Calculated properties

formula & symmetry & case & functional & remark & result \\
\hline
CoSc$_{4}$Sb & C2/c & neutral Sc vacancy (12-fold site), cell size N$_{atoms}$ = 24 & PBEsol & - & calculated gap between filled and empty levels 0.000 eV \\
Cu$_{2}$Sr$_{5}$O$_{8}$ & I4/mmm & neutral native Cu interstitial, cell size N$_{atoms}$ = 45 & PBEsol & doubtful: the moment doesn't fit the electron count, so bands are partly filled on this k-mesh & calculated gap between filled and empty levels 0.000 eV \\
In$_{5}$PAsSb$_{3}$ & Imm2 & neutral In vacancy (site 4 of 5), cell size N$_{atoms}$ = 30 & PBEsol & - & calculated gap between filled and empty levels 0.000 eV \\
cubic antiperovskite Ca$_{3}$GeO & - & - & SCAN & - & calculated gap between filled and empty levels 0.176 eV \\
Y$_{2}$SrF$_{8}$ & P4/mmm & O substituting for F, sublattice concentration 1/24 & r2SCAN & - & calculated gap between filled and empty levels 2.389 eV \\
Sn$_{4}$GeS$_{4}$Se & Cm & neutral native Ge interstitial, cell size N$_{atoms}$ = 30 & HSE06 & - & calculated gap between filled and empty levels 0.000 eV \\
Pb$_{2}$Tl$_{2}$Se$_{3}$ & P$\bar{1}$ & Sb substituting for Pb, sublattice concentration 1/8 & PBEsol & - & calculated gap between filled and empty levels 0.000 eV \\
zinc-blende InSb & F-43m & Pt substituting for In, 1 in 16 & r2SCAN & - & calculated gap between filled and empty levels 0.000 eV \\
Zr2SnSiTe2 & P-4m2 & neutral Te vacancy, 24-atom cell & N12 & - & calculated gap between filled and empty levels 0.000 eV \\
Bi$_{2}$AlIn & I$\bar{4}$2d & Zn substituting for In, sublattice concentration 1/8 & PBEsol+D3(BJ) & - & calculated gap between filled and empty levels 0.000 eV \\
Hg$_{6}$MgTe$_{7}$ & Cm & - & HSEsol & - & calculated gap between filled and empty levels 0.065 eV \\
HfCuInSe$_{3}$ & Cmcm & Cd substituting for In, sublattice concentration 1/6 & PBEsol & - & calculated gap between filled and empty levels 0.000 eV \\
Sn$_{2}$Pb$_{3}$MgS$_{6}$ & P3m1 & Se substituting for S (site 6 of 6), sublattice concentration 1/18 & PBEsol & - & calculated gap between filled and empty levels 0.000 eV \\
FrSbO$_{3}$ & R$\bar{3}$ & N substituting for O, sublattice concentration 1/18 & RS-DDH & - & calculated gap between filled and empty levels 4.491 eV; net spin moment of the cell 1 μB; largest spin moment on one atom 0.785 μB \\
Sc2MnTeO8 & Cmmm & Nb substituting for Te, 1 in 4 & LDA & - & calculated gap between filled and empty levels 0.000 eV \\
zinc-blende BeS & F-43m & Ru substituting for Be, 1 in 27 & HSE06 & - & calculated gap between filled and empty levels 0.522 eV; net spin moment of the cell 2 μB; largest spin moment on one atom 1.298 μB \\